- polar o-phase (Pca21) Hf0.5Zr0.5O2 (101) film with 8 layers of metal ions and vacuum on both sides, polar c axis, layer-by-layer Hf/Zr ordering, 3 adsorbed NH3 per face per 37 Å² surface unit cell: r²SCAN+rVV10 (remark: not checked against measurements) relative energy of the parent bulk polymorph, referenced to bulk monoclinic P21/c 38.7 meV per cation
- polar o-phase (Pca21) HfO2 (001) film with 4 layers of metal ions and vacuum on both sides, spontaneous polarization along c, (1×2) supercell, 1 O²⁻/52 Å² shifted from the − face to the + face: r²SCAN+rVV10 (remark: not checked against measurements) relative energy of the parent bulk polymorph, referenced to bulk monoclinic P21/c 44.8 meV per cation